First-principles data

Calculations on ordered RbIn₀.₅Ga₀.₅H₂ [Pmma, orthorhombic] (start: r²SCAN) with GW (G₀W₀@r2SCAN) yield a theoretical band gap of 1.59 eV.
Calculations on NaHoF4 [P3] with DFT-HSE06 (remark: 4f levels left out) yield a theoretical band gap of 9.73 eV.